Computed values

compound  symmetry  system  method  volume per atom [Å³ per atom]
La4Ir3Ge  Pmm2  at 1.5 GPa  DFT-PBEsol  23
ordered In0.4Ga0.6P  Cm  -  DFT-PBEsol  22
BaPbSn2O6  Amm2  -  DFT-PBEsol  14
Ge3Si2C  P3m1  -  DFT-PBEsol  18